An As-on-Sb substitution (AsSb) in yttrium gallium antimonide (YGa₂Sb) (#123) (1 out of 8) was studied in r2SCAN-L, where its substitution energy equals -0.2 eV.

Within DFT (PBEsol), neutral P on the Mg site (PMg) in magnesium iridium phosphide (MgIrP) (#62) (24-atom supercell, referenced to the pure elements) is found to have a formation energy of 2.2 eV.

The (001) surface of Ni-Au compound NiAu (#129) (slab thickness = 20.8 Å) was studied in optPBE-vdW (remark: doubtful: it includes the strain energy of another functional's geometry), where its surface energy equals 0.9 J/m2.

In the lab, undoped Al2S3 (P61) shows a band gap of 4.1 eV. Within DD-r2SCANH, a Ge-on-Al substitution (GeAl) (site 2 of 3) in aluminium sulphide (#148) (1 out of 16) is found to have a calculated widest gap near the Fermi level of 1.208 eV, a net spin moment of the cell of 1 μB and a largest spin moment on one atom of 0.230 μB.

6R-calcium disilicide (#166) was studied in OFR2, where its density of states within about 0.4 eV of the Fermi level equals 0.166 states/eV per atom.

Within BLYP, the (100) surface of strontium orthovanadate (#5) (slab thickness = 4.4 Å) is found to have an electron affinity of 1.0 eV.

A neutral O vacancy (VO) in scandium copper oxide (Sc₃CuO) (#63) (30-atom supercell, referenced to the pure elements) was studied in DFT (PBEsol), where its formation energy equals 6.6 eV.

The (001) surface of lanthanum nickel tin silicide (LaNiSnSi) (#63) (slab thickness = 8.6 Å) was studied in r2SCAN meta-GGA, where its work function equals 3.9 eV.

Within r2SCAN meta-GGA, Cr5NiS8 (P-1) (remark: not the ground state) is found to have a net magnetic moment of 1.2 μB/atom.

rubidium mercury thallium chloride (RbHgTlCl₆) (#149) was studied in OFR2 (remark: doubtful), where its hole mass (harmonic mean over directions) equals 4.112 m_e.

CuIn3P2S2 (P-4m2) was studied in DFT (PBEsol), where its calculated band gap equals 0.0 eV.

A neutral Ta-on-Cr antisite in Ta3Cr (P4/mmm) (32-atom cell) was studied in HSE06 hybrid DFT, where its density of states within about 0.4 eV of the Fermi level equals 0.950 states/eV per atom.

Within PET-OMat-S (machine-learned potential), the Sc-V-Au compound ScVAu₄ (#123) is found to have a volume of 18 Å³/atom.

Within rev-vdW-DF2, an Ag-on-Rh substitution (AgRh) (site 1 of 2) in Nb-Rh compound NbRh (#51) (1 out of 12) is found to have a density of states within about 0.4 eV of the Fermi level of 0.875 states/eV per atom.

An Al-on-Ga substitution (AlGa) in Fe-Co-Ga compound FeCo₅Ga₂ (#139) (1 out of 8) was studied in r2SCAN+rVV10 (remark: doubtful: it includes the strain energy of another functional's geometry), where its substitution energy equals -0.6 eV.

The (100) surface of LaYBC₂ (#107) (slab thickness = 9.4 Å) was studied in DFT (PBEsol), where its density of states within about 0.2 eV of the Fermi level equals 0.568 states/eV per atom.

Within HLE16, the (010) surface of gallium aluminum arsenide (Ga₂AlAs₃) (#9) (slab thickness = 6.9 Å) is found to have an electron affinity of 4.6 eV.

Within r2SCAN meta-GGA, the (100) surface of YRuSi (P4/nmm) (18.7 Å film) is found to have a mean distance to the nearest neighbour of 2.577 Å, a distance between the film's outermost nuclei of 16.85 Å and a shortest distance between two atoms of 2.393 Å.

Within r2SCAN+rVV10, a neutral Fe vacancy (site 3 of 4) in Fe11Co5 (P4/mmm) (32-atom cell, Fe-rich) (remark: doubtful: it includes the strain energy of another functional's geometry) is found to have a formation energy of 2.0 eV.

Within r2SCAN meta-GGA, the (0001) surface of Ru-Rh compound RuRh₃ (#194) (slab thickness = 6.5 Å) is found to have a work function of 5.2 eV.

The (110) surface of Nb2VMo (F-43m) (8.9 Å film) was studied in HSEsol, where its density of states within about 0.2 eV of the Fermi level equals 0.832 states/eV per atom.

The (112̄0) surface of TlPtAsO₆ (#149) (slab thickness = 7.6 Å) was studied in HSE06 hybrid DFT, where its ionization energy equals 8.0 eV.

The (11-20) surface of layered LiRhO2 (R-3m) (7.6 Å film) was studied in HSE06 hybrid DFT, where its calculated band gap equals 0.8 eV.

The (100) surface of lead mercury sulfide (Pb₂HgS₃) (#12) (slab thickness = 12.0 Å) was studied in SCAN+rVV10 (remark: doubtful: it includes the strain energy of another functional's geometry), where its surface energy equals 0.4 J/m2.